Compound & Space group & Case & Method & Remark & Result \\
\hline
Cd7HgS6Te2 & P3m1 & neutral S vacancy (site 2 of 6), 48-atom cell & r2SCAN+D3(BJ)-ATM & - & calculated E$_{gap}$ (HOMO-LUMO) 0.000 eV \\
HfZr$_{3}$Ti$_{4}$Ge$_{4}$ & #38 & - & SG4 & - & calculated bandgap 0.0 eV \\
Ta2WCo9 & - & (0001) film, about 12 Å thick ({111} on the underlying cubic axes) & LDA & - & electronic DOS in a window of about ±0.2 eV centered on the Fermi energy 1.309 states/eV per atom \\
Co2AsO4Cl & P21/m & Si substituting for As, 1 in 4 & vdW-DF-cx & - & total magnetic moment per cell 25 Bohr magnetons; maximum atom-resolved spin moment 2.651 Bohr magnetons \\
Mg4Pt2Ag & R-3m & (0001) surface, 14.2 Å film & r2SCAN & - & E$_{vac}$ − E$_{F}$ 3.2 eV \\
Sc$_{2}$PdGa$_{3}$ & #194 & neutral interstitial H atom, 36-atom cell, from the pure elements & r2SCAN+D3(BJ)-ATM & doubtful: it includes the strain energy of another functional's geometry & formation enthalpy 0.3 eV \\
CoPtCu$_{4}$(10$\bar{1}$0) slab & #164 & 9.0 Å film & PBEsol & - & surface energy per unit area 1.9 J/m2 \\
ordered Hg$_{0.25}$Zn$_{0.75}$Se & #31 & Cd on the Hg site, 1 in 4 & r2SCAN & - & unit cell dimension a 8.167 Å; lattice parameter b 7.070 Å; c-axis lattice parameter 6.714 Å; avg. dopant–NN distance (4 neighbors) 2.646 Å; change in cell volume per atom -0.100 % \\
MgRuGa & I4mm & (110) surface, 6.7 Å film & PET-MAD-S 1.6 (machine-learned potential) & - & surface energy per unit area 1.6 J/m2 \\
Si$_{2}$CGe(010) slab & #12 & 5.3 Å film & LDA & doubtful: it includes the strain energy of another functional's geometry & surface energy per unit area 1.1 J/m2 \\
ordered Na$_{2.5}$Li$_{0.5}$As & #12 & - & PBEsol & - & electronic DOS in a window of about ±0.4 eV centered on the Fermi energy 0.171 states/eV per atom \\
MgCd2S2Se & Imm2 & (100) surface, 4.1 Å film & PBEsol & - & surface energy per unit area 0.4 J/m2 \\